Compound  Case  Theory  Remark  Ga-F separation at the saddle point (bond formed in the reaction) [Å]  N-H separation at the saddle point (bond formed in the reaction) [Å]  As-H separation at the saddle point (bond formed in the reaction) [Å]  Interatomic F-H distance in the activated complex (bond cleaved by the reaction) [Å]  Interatomic N-H distance in the activated complex (bond cleaved by the reaction) [Å]  Lower bound on the imaginary frequency of the transition state [cm-1]
GaAs(100)-(2×2) terminated by As dimers each carrying one H  etch step *Ga + *AsH + HF(g) + NH3(g) → *Ga-F + *AsH-H + NH3(g) (HF splitting its H-F bond over Ga and AsH, with NH3 as the proton's relay), 1.28 nm² cell  r2SCAN+rVV10  the saddle covers only a later part of the step  1.84  1.01  1.65  2.20  1.54  294